## atomic oxygen on the Mo(110) surface following a 30 L O2 exposure at 450 K
kinetic Monte Carlo on r2SCAN (VASP) results
θO: 0.47 ML

## atomic oxygen on the Os(0001) surface following a 30 L O2 exposure at 400 K
kinetic Monte Carlo on BEEF-vdW (VASP) results
θO: 0.65 ML